At the HSE06@PBE level, PbSbAsO6 (space group P312) (+2% biaxial strain in the (0001) plane, other dimensions held) shows a computed band gap of 2.8 eV. When unstrained SrBi2O6 (P-31m) is measured, the optical gap is 2.0 eV (diffuse reflectance). According to HSE06@PBE, SrBi2O6 (space group P-31m) (+3% uniaxial strain along [0001], other dimensions held) has a computed band gap of 2.8 eV. At the HSE06@PBE level, ordered Ge0.25Si0.75O2 (space group C2/m) (+1.5% biaxial strain in the (100) plane) shows a computed band gap of 5.6 eV. At the vdW-DF-cx level, alpha-beryllium iodide shows a computed band gap of 3.8 eV. According to MS2, Zn2SiGeN4 (space group Pc) has a computed band gap of 2.7 eV. At the HSE03 level, a nanosheet of ordered W0.5Mo0.5Se2 (+3% biaxial strain in its plane) shows a computed band gap of 1.6 eV. According to DFT (PBE), ZrGeSi2O8 (space group P3) (at 8 GPa) has a computed band gap of 4.7 eV. At the HSE06@PBE level, the sodium lithium niobium oxide Na3LiNb4O12 (space group C2) (-1.5% biaxial strain in the (001) plane) shows a computed band gap of 5.8 eV. At the r2SCAN+rVV10 level, Ti3ReS7Te (space group P3m1) shows a computed band gap of 0.0 eV. At the HSE06@PBE level, alpha-lithium aluminum oxide (space group R-3m) (+1% biaxial strain in the (11-20) plane) shows a computed band gap of 8.5 eV. At the HSEsol level, Mo3TiS5Se3 (space group P3m1) (on the lattice of Hf3TiS5Se3) shows a computed band gap of 0.0 eV. According to DFT-LDA, a nanosheet of chromium selenide Cr3Se4 (+1% uniaxial strain along a shortest lattice vector) has a computed band gap of 0.0 eV. According to PBE+D3(BJ), NaLiBa2Bi2 (space group P-62m) has a computed band gap of 0.5 eV. At the DFT (PBEsol) level, the cobalt palladium silicide CoPdSi2 (space group P2_1) (+2.4% uniaxial strain along [100]) shows a computed band gap of 0.0 eV. At the HSE06@PBE level, Hf5SiN8 (space group R-3m) (at 5 GPa) shows a computed band gap of 2.2 eV. According to DFT (r2SCAN), Ta5V3N8 (space group Fmm2) (+1.12% shear strain between [001] and [100]) has a computed band gap of 0.0 eV. According to DFT (r2SCAN), the manganese tin selenide MnSnSe3 (space group R3) (-2% uniaxial strain along [0001]) has a computed band gap of 0.0 eV. According to GW (G0W0@LDA), InAlPAs (space group P3m1) (-2.4% biaxial strain in the (0001) plane) has a computed band gap of 0.8 eV. At the DFT-LDA level, the Ru-Ni compound Ru2Ni (space group Fm-3m) shows a computed band gap of 0.0 eV. At the GW (G0W0@PBE) level, the scandium indium gallium nitride ScIn2GaN4 (space group P3m1) (at 10 GPa) shows a computed band gap of 1.7 eV. At the PBE0@PBE level, CdZnTe2 (space group Pmm2) shows a computed band gap of 2.2 eV. At the HSE06@PBE level, TaNbO5 (space group Pmc21) (-0.75% uniaxial strain along [010]) shows a computed band gap of 4.6 eV. According to hybrid DFT (HSE06), La2GaScO6 (space group P4/mmm) (at 10 GPa) has a computed band gap of 4.4 eV. At the HSE06@PBE level, CdMg5Te6 (space group C2) (+2% uniaxial strain along [010]) shows a computed band gap of 0.9 eV.